First-principles data

4H-SiC in P6$_{3}$mc, C interstitial ($\mathrm{C_{i}}$), 4H polytype, charge -1, spin 1/2, about Cs symmetry, nucleus: C with 4 Si at 1.82 to 1.92 Å, 3.7 Å from the atom with the most spin, mean of 2 alike | PBEsol on HSE06 geometries | ¹³C isotropic hyperfine parameter a$_{iso}$: 8.66 MHz | dipolar ¹³C hyperfine coupling constant T (A∥ = a$_{iso}$ + 2T): 2.15 MHz | Voronoi spin population of the atom: 0.021 electrons